Al/Rh-terminated (110) face of RhAl with one phosphorus atom substituted at a top-layer aluminum site by BEEF-vdW on rescaled rev-vdW-DF2 geometries (remark: the same calculation in rev-vdW-DF2 missed its lab check on pure metals) => ΔE for host + PH₃(g) → host with P in place of one Al + 3/2 H₂(g) + Al(s) 0.50 eV, seg. energy (ref. like site at depth 4.3 Å, negative favors this site) -1.49 eV
single Ga_Mo defect on a site 0.7 Å under the stepped (321) surface of Mo by r2SCAN+rVV10 on rescaled rev-vdW-DF2 geometries (remark: the same calculation in rev-vdW-DF2 missed its lab check on pure metals) => ΔE for host + GaH₃(g) → host with Ga in place of one Mo + 3/2 H₂(g) + Mo(s) -2.87 eV, seg. energy (ref. like site at depth 4.0 Å, negative favors this site) -1.21 eV
Cl in place of one Ni atom 1.4 Å below the Al-terminated NiAl(100) surface by rev-vdW-DF2 (remark: this method missed its lab check on pure metals; the clean slab may be magnetic; metastable, as the impurity lies over 1 eV lower away from the site) => E_sub (Cl from HCl(g) − ½ H₂(g), Ni to FM bulk Ni) 3.51 eV
Ni₂Si(100) (δ phase, Ni termination) with Sb on one top-plane Ni site, axes b < a < c by r2SCAN+rVV10 on rescaled rev-vdW-DF2 geometries (remark: the same calculation in rev-vdW-DF2 missed its lab check on pure metals; the clean slab may be magnetic) => E_sub (Sb from SbH₃(g) − 3/2 H₂(g), Ni to FM bulk Ni) -1.93 eV
Ge_Al defect in the first atomic plane of the Al-terminated (001) facet of θ-CuAl₂ by BEEF-vdW on rescaled rev-vdW-DF2 geometries (remark: the same calculation in rev-vdW-DF2 missed its lab check on pure metals) => formation energy of substitutional Ge on the Al site (referenced to the elemental solids) 0.02 eV
W in place of one Si atom 4.5 Å below the Si-terminated hexagonal MoSi2(10-11) surface by r2SCAN+rVV10 on rescaled rev-vdW-DF2 geometries (remark: the same calculation in rev-vdW-DF2 missed its lab check on pure metals) => formation energy of substitutional W on the Si site (referenced to the elemental solids) 2.65 eV
Pt substituting for one Ni atom at a depth of 1.7 Å in Ni/Si-terminated NiSi(111), axes b < a < c by rev-vdW-DF2 (remark: this method missed its lab check on pure metals) => E_f(Pt_Ni) vs. solid Pt and FM bulk Ni -0.26 eV, seg. energy (ref. like site at depth 4.0 Å, negative favors this site) -0.10 eV
single Ti-for-W substitution in the uppermost atomic plane of W(100) by r2SCAN+rVV10 on rescaled rev-vdW-DF2 geometries (remark: the same calculation in rev-vdW-DF2 missed its lab check on pure metals) => formation energy of substitutional Ti on the W site (referenced to the elemental solids) -1.42 eV, seg. energy (ref. like site at depth 4.6 Å, negative favors this site) -0.98 eV
single As-for-Cu substitution in the uppermost atomic plane of Cu(111) by rev-vdW-DF2 (remark: this method missed its lab check on pure metals) => ΔE for host + AsH₃(g) → host with As in place of one Cu + 3/2 H₂(g) + Cu(s) -1.60 eV, seg. energy (ref. like site at depth 4.1 Å, negative favors this site) -1.07 eV
one silicon atom incorporated at the cobalt lattice site 0.7 Å below the CoSi₂ (111) surface terminated by silicon by r2SCAN+rVV10 on rescaled rev-vdW-DF2 geometries (remark: the same calculation in rev-vdW-DF2 missed its lab check on pure metals; the thin clean slab is slightly more stable with its upper planes slid) => E_f(Si_Co) vs. solid Si and FM bulk Co 0.78 eV, seg. energy (ref. like site at depth 3.8 Å, negative favors this site) -0.92 eV
single Ni_Al defect 4.0 Å beneath the Al-terminated Al₃Ti(110) surface, Ni relaxes off the site by BEEF-vdW on rescaled rev-vdW-DF2 geometries (remark: the same calculation in rev-vdW-DF2 missed its lab check on pure metals) => substitution energy E_sub (Ni from FM bulk Ni, Al to bulk Al) 0.95 eV
substitutional Hf on one Si site 4.4 Å below the Si-terminated (112) surface of tetragonal WSi₂ by RPBE on rescaled rev-vdW-DF2 geometries (remark: the same calculation in rev-vdW-DF2 missed its lab check on pure metals) => formation energy of substitutional Hf on the Si site (referenced to the elemental solids) 1.28 eV